Simulation summary

decomposition of adsorbed CH2CHC(O)CHCCHC to adsorbed CH2CHCO and adsorbed CHCCHC on the Rh(111) surface / harmonic transition-state theory on rev-vdW-DF2 (remark: this method missed its lab check on barriers) / log10 kf(200 °C) in s⁻¹: 2.9 / log10 kf(300 °C) in s⁻¹: 4.7 / log10 kf(400 °C) in s⁻¹: 6.0 / log₁₀(k_−1/s⁻¹), reverse step, per site with θ = 1 for each reacting adsorbate, T = 300 °C: 5.4
decomposition of adsorbed CH3C(C)CC(CH)CH3 to adsorbed CH3C(C)CCCH3 and adsorbed CH on the Ru(10-11) surface / RPBE//rev-vdW-DF2 / intrinsic activation energy of the surface step, from the adsorbed reactant: 0.69 eV
H–Si(100)(2×1) with one Si–H bond per dimer atom, band of the C-C stretch of CH bonded to two C and Ru (mixed with the skeletal bend at Ru bonded to five C and three Si; the lower in wavenumber of 2 such; one mode per cell) at the reacting site after the step Si-H* + RuCp2 → Si-Ru(C5H5)* + CpH, simulation cell of 1.2 nm² / r²SCAN+rVV10 (remark: the product may have lower forms) / average length of the bonds undergoing the stretching vibration: 1.430 Å / Cartesian interatomic force constant along the bond: 27.6 eV/Å² / portion of the band attributable to the stated motion: 67 %
Y3Ni6Ga2 (No. 229), crystal structure from r2SCAN / PBEsol / G/A (ballistic) across (001): 0.306 ×10¹⁵ S/m² / G/A (ballistic) across (110): 0.311 ×10¹⁵ S/m² / G/A (ballistic) across (111): 0.314 ×10¹⁵ S/m²
the gas-phase dissociative electron attachment e⁻ + SiH2(OiPr) → SiH(OiPr) + H⁻ / B2GP-PLYP-D3(BJ)//ωB97X-D3(BJ) (remark: not checked against measurements) / 0 K thermochemical threshold energy: 1.79 eV
La/F co-substituted polar orthorhombic ZrO2, La at 12.5% of the cation sublattice and F at 6.25% of the anion sublattice, stress-free, one Zr28La4O60F4 SQS, most favourable unconstrained ferroelectric reversal path identified in a cell of 32 f.u. / r²SCAN+rVV10 (remark: not checked against measurements) / transition-state energy for polarization switching, relative to the initial polar state: 39.6 meV per formula unit
gaseous tetrakis(dimethylamino)germane (Ge(NMe2)4), C atom (bonded to 3 H and N; one of 8 alike), isolated, in vacuum / r²SCAN+rVV10 / d_min(C–H): 1.09 Å / C-H bond length (max): 1.10 Å / bond length d(C-N): 1.45 Å
amorphous InGaZnO4, Zn atom (bonded to 5 O; to 4 O without the defect; 3.18 Å from the defect) at interstitial H (charge +1; as a hydroxyl; nearest metals Zn at 2.2 Å, In at 2.6 Å, Ga at 2.7 Å, In at 2.8 Å and Ga at 2.9 Å) / r²SCAN (remark: such values missed their lab check; a learned potential made the glass) / C_Q (e²qQ/h) of ⁶⁷Zn: -29.1 MHz / ηQ: 0.08
In-As bond breaking by HF(aq) in InAs modeled as an InCl2(H2O)-AsH2 cluster, 3 extra explicit H2O, [etchant] = 1 M, incoming ligand coordinates to the metal first / r²SCAN-D4/SMD//B3LYP-D4 (remark: this method missed its lab check; the vibrations don't confirm a saddle; includes the metal's uptake of water; the metal may hold too few waters) / G_rel of the 3rd TS (In-As bond-breaking step, T = 25 °C, zero at isolated reactants): 38.3 kJ/mol
gaseous SnMe3, name: trimethyltin / ωB97M-V//ωB97X-D3(BJ) (remark: not checked against measurements) / first vertical ionization energy: 7.20 eV / first adiabatic ionization energy: 6.30 eV / E(neutral) − E(anion) with both at the neutral equilibrium geometry: 0.90 eV / adiabatic electron affinity: 1.56 eV / anion vertical electron detachment energy (VEDE): 1.96 eV
the aqueous equilibrium [HfCl3(H2O)5]⁺ + Cl⁻ ⇌ [HfCl4(H2O)2] + 3 H2O / r²SCAN-D4/SMD//B3LYP-D4 with 12 explicit outer waters (remark: the same calculation in ωB97M-V/SMD missed its lab check; the method's mean absolute error on like measurements is 1.9 log units) / log10 K_assoc at T = 25 °C: 1.7
interstitial H in amorphous Ga-Zn oxide (Ga:Zn = 5:1), 174-atom sample no. 1 / HISS + transition-state theory with r²SCAN prefactors (remark: a learned potential made the glass; the activation energy is too high, to judge by measurements) / log10(D [cm²/s]) (q = +1, T = 100 °C): -22.0 / log10(D [cm²/s]) (q = +1, T = 200 °C): -17.6 / log10(D [cm²/s]) (q = +1, T = 300 °C): -14.7 / log10(D [cm²/s]) (q = +1, T = 400 °C): -12.7